Formula & Space group & System & Theory & Remark & Result \\
\hline
Pb3ZnS3Se & Pm & - & PET-MAD-S 1.6+D3(BJ) (machine-learned potential) & without LO-TO splitting & highest zone-center phonon frequency 292 cm-1 \\
NbSi$_3$C$_2$Ge$_2$ & Amm2, no. 38 & at 2.5 GPa & GFN1-xTB (tight binding) & doubtful: it relaxed to a cell whose proportions differ from the given one's by over 8% & density of states within about 0.2 eV of the Fermi level 0.999 states/eV per atom \\
WVSe$_4$ & P-6m2, no. 187 & - & optB86b-vdW & - & net magnetic moment 0.14 μB/atom \\
La3AlP & Pm-3m & - & PBE & - & volume 34.8 Å³/atom \\